Calculated properties

Calculations on ZnB4O7 [Cmcm] (gap: G0W0, wavelength: 193, thickness: 500) with G0W0 from r²SCAN yield a theoretical G0W0 band gap used for the scissor correction of the spectrum of 8.90 eV.

Calculations on Ta7V12WS38 [P3, trigonal] with DFT-r2SCAN (remark: the magnetic order is undecided) yield a total magnetic moment per atom of 0.40 μB per atom.

With DD-r²SCANH with spin-orbit coupling, we obtain for Ti12GeW2O32 [Fmmm] a theoretical VBM–CBM gap of 3.70 eV.

Calculations on the (0001) surface of LaThNiCuSi2 [P3m1] (no spin) with DFT-r2SCAN yield a specific surface energy of 1.47 J m-2.

With revTPSS, we obtain for CrCo2 [P63/mmc, hexagonal] a mass per unit volume of 9.08 g/cm³ and a N(E_F) of 0.86 per eV per atom.

With DFT-r2SCAN, we obtain for KNaTiGeO5 [Cmme] a formation energy per atom of -2.38 eV/atom.

With r²SCAN+rVV10, we obtain for GaAl4N5 [P63mc, hexagonal] an average volume per atom of 10.6 Å³/atom.

With the study of a defect (r²SCAN, against HSE06's band edges), we obtain for interstitial H in NaCuMgTe2 [P3m1, trigonal] an energy of formation of the defect with the Fermi energy at the gap centre, in the growth limit that favours it of 1.11 eV.

Calculations on HfZr2C3 [Immm, orthorhombic] with DFT-r2SCAN yield a shear modulus of 179 GPa and a Young modulus of 429 GPa.

With r²SCAN+rVV10, we obtain for LiBa2ScSi2 [P-4m2] a bulk modulus B of 38 GPa.

With r²SCAN+rVV10, we obtain for YBi22MoAs8Te24 [Cm, monoclinic] a formation energy per atom of -0.17 eV/atom.

With r²SCAN+rVV10, we obtain for NaCa3MgOs2Si2 [P4/nmm] an average volume per atom of 24.9 Å³/atom.